First-principles data

Formula	Space group	Case	Theory	Remark	Mean in-plane stress, positive in tension [GPa]
delafossite CuInO2	R-3m	+1% biaxial strain in the (0001) plane	DFT (PBE)	doubtful	1.608
W3MoO12	Pmm2, No. 25	(001) biaxial strain, ε∥ = -4.5%, ε⊥ = 0	DFT (PBEsol)	-	-25.82
OsAgS3	R3c, No. 161	(0001) in-plane biaxial strain of -2%	SevenNet-l3i5 (machine-learned potential)	-	-1.953
Ag3Zn3CdSn	Pmm2	+1.6% biaxial strain in the (100) plane	DFT (PBEsol)	-	1.222
copper	Fm-3m, No. 225	(001) in-plane biaxial strain of -1%	DFT (PBEsol)	doubtful	-1.841
Bi2Se	P-3m1, No. 164	(10-10) biaxial strain, ε∥ = +3%, ε⊥ = 0	r2SCAN meta-GGA	-	1.731
IrCu	P-6m2	+2.25% biaxial strain in the (0001) plane	DFT (PBE)	doubtful	9.722
Ag5CuSn2	Pm, No. 6	(001) biaxial strain, ε∥ = +3%, ε⊥ = 0	DFT (PBE)	doubtful	4.728
Ge2N2O	Cmc21, No. 36	(100) in-plane biaxial strain of +2.4%	DFT (PBE)	-	4.608
CsSnI2Br	P4/mmm	+0.8% biaxial strain in the (001) plane	DFT (PBE)	-	0.312
CdZn5O6	Cm, No. 8	(100) in-plane biaxial strain of -1.2%	DFT-LDA	-	-2.627
Cd2STe	Cm, No. 8	(010) in-plane biaxial strain of +3%	r2SCAN meta-GGA	-	2.282